First-principles data

rhombohedral Pd3SbO8 (space group R-3m, rhombohedral)
functional: DFT-r2SCAN
hyperbolic bandwidth: 0.28 eV
average interband ε₂ between 800 and 2500 nm: 2.1

tetragonal Ni9AlSb2 (nickel aluminum antimonide) (space group P4/mmm, tetragonal)
functional: DFT-r2SCAN
hyperbolic bandwidth: 0.00 eV
average interband ε₂ between 800 and 2500 nm: 53

tetragonal Sr-Ag-Ga-Al compound Sr2Ag3Ga4Al (space group P-4m2, tetragonal)
functional: DFT-r2SCAN
hyperbolic bandwidth: 0.00 eV
average interband ε₂ between 800 and 2500 nm: 37

monoclinic Ni8PtP2 (nickel platinum phosphide) (space group Cm, monoclinic)
functional: DFT-r2SCAN
hyperbolic bandwidth: 0.00 eV
average interband ε₂ between 800 and 2500 nm: 56

orthorhombic Fe-Ni-Cu compound FeNiCu (space group Imm2, orthorhombic)
functional: DFT-r2SCAN
hyperbolic bandwidth: 0.00 eV
average interband ε₂ between 800 and 2500 nm: 18

orthorhombic Ta-V-Ni compound TaVNi (space group Amm2, orthorhombic)
functional: DFT-r2SCAN
hyperbolic bandwidth: 0.00 eV
average interband ε₂ between 800 and 2500 nm: 63

tetragonal La-Rh-In-Ga compound La2Rh4InGa3 (space group P-4m2, tetragonal)
functional: DFT-r2SCAN
hyperbolic bandwidth: 0.00 eV
average interband ε₂ between 800 and 2500 nm: 42

tetragonal Co-Pd compound CoPd3 (space group P4/mmm, tetragonal)
functional: DFT-r2SCAN
hyperbolic bandwidth: 0.00 eV
average interband ε₂ between 800 and 2500 nm: 43

Sr2Pd3AuSb4 (space group P-4m2)
functional: DFT-r2SCAN
hyperbolic bandwidth: 0.00 eV
average interband ε₂ between 800 and 2500 nm: 34

orthorhombic Ni3CuGe2 (nickel copper germanide) (space group Imma, orthorhombic)
functional: DFT-r2SCAN
hyperbolic bandwidth: 0.00 eV
average interband ε₂ between 800 and 2500 nm: 26

Y3MgAu3In2 (space group Amm2)
functional: DFT-r2SCAN
hyperbolic bandwidth: 0.07 eV
average interband ε₂ between 800 and 2500 nm: 29

Sr2MgCu4Sn3 (space group P-4m2)
functional: DFT-r2SCAN
hyperbolic bandwidth: 0.00 eV
average interband ε₂ between 800 and 2500 nm: 27